DFT results

With GFN1-xTB (tight binding), we obtain for Ge5Si3 (No. 8) (uniaxially strained by -3% along [010], zero transverse strain) an energy relative to the unstrained cell of 9.304 meV/atom and a uniaxial stress, positive in tension of -4.288 GPa. With PET-OMAD-S (machine-learned potential), we obtain for SrSnO2 (P21/m) (+1.5% shear strain between [001] and [010]) an energy relative to the unstrained cell of 0.435 meV/atom and a shear stress of 0.454 GPa.